| Crystal | System | Theory | Remark | Result |
|---|---|---|---|---|
| V_Si near the interface of HfO$_{2}$-capped SiO$_{2}$ on Si(110) | 4.4 Å into the Si from interface 4, the lower (110) face of Si against SiO2, at a site bonded to 4 Si | HSE06 | one site in one model; this method missed its lab check | 29Si isotropic hyperfine interaction at the main spin-bearing atom, charge state +1 -174.0 MHz |
| near-interface V_C at SiO$_{2}$/4H-SiC(1$\bar{1}$00) | site coordinated to 4 Si in the 4H-SiC layer, at a distance of 2.0 Å from interface 1 | HSE06 | one site in one model; the defect moves or rebonds away from this site; this method missed its lab check | 29Si isotropic hyperfine interaction at the main spin-bearing atom, charge state +1 -275.1 MHz |
| V_Ge near the interface of HfO$_{2}$/SiO$_{2}$ on Si$_{0.75}$Ge$_{0.25}$(001) strained to Si | at 3.1 Å into Si$_{0.75}$Ge$_{0.25}$ off interface 4, the Si$_{0.75}$Ge$_{0.25}$ (001) lower face bordering SiO$_{2}$, with bonds to 2 Ge and 2 Si | HSE06 | one site in one model; this method missed its lab check | 29Si isotropic hyperfine interaction at the main spin-bearing atom, charge state +1 -201.5 MHz |
| O vacancy with extra H near the Si(001)/SiO$_{2}$ interface, model 3 | in the silicon, 0.3 Å away from interface 1 | HSE06 | one site in one model; this method missed its lab check | 29Si isotropic hyperfine interaction at the main spin-bearing atom, charge state 0 -361.3 MHz |
| an O vacancy with added H near the interface of monoclinic HfO2(001) on amorphous SiO2 | 6.2 Å into the amorphous SiO2 from interface 1 | HSE06 | one site in one model; the passivant doesn't stay bonded at the defect; this method missed its lab check | 29Si isotropic hyperfine interaction at the main spin-bearing atom, charge state +2 -633.9 MHz |
| C on Si's site with added H near the interface of pseudomorphic Si0.75Ge0.25 on Si(001) | in the silicon, 3.4 Å away from interface 1 | HSE06 | one site in one model; this method missed its lab check | 29Si isotropic hyperfine interaction at the main spin-bearing atom, charge state 0 -130.4 MHz |